Pt3PdGeSi3 (Pm) (-1% uniaxial strain along [100]) was studied in DFT (LDA), where its distance from platinum to the furthest atom in its first coordination sphere equals 2.950 Å and its avg. transverse strain εT equals 0.359 %.